crystal, case, functional, remark, result
pristine anatase TiO2(101), "surface Ti atom (bonded to 5 O, and to F of the adsorbate; 0.4 Å below the adsorbate-free surface's top heavy atom; one of 2 alike) beside reacted XeF2 (split into Xe (with no bond to the surface) and 2 × F (on Ti)), coverage = 0.86/nm2", HSE06 ΔSCF on r²SCAN+rVV10 geometries, "its lab check passed, but had no case like this; its calibration, in a metal, may not carry over; other products may be lower; less sure, as electrons probably drifted into a level that the hole pulls down; less sure for a transition metal in a compound", "E_B(Ti 2p3/2) (adsorbate-free surface E_vac = 0, calibrated to one experimental line) 463.76 eV"
"TiSi2(001) (Strukturbericht C54, clean surface)", "surface Ti atom (bonded to 8 Si, and to N of the adsorbate; 0.1 Å above the adsorbate-free surface's top heavy atom) beside intact adsorbed MeNH2, coverage = 0.64/nm2", r²SCAN ΔSCF on r²SCAN+rVV10 geometries, "its lab check passed, but had no case like this; the thin slab distorts; the surface is metastable, as it has a lower form; its calibration, in a metal, may not carry over", "Ti 2p3/2 binding energy (referenced to the Fermi level, calibrated to one measured line) 454.02 eV"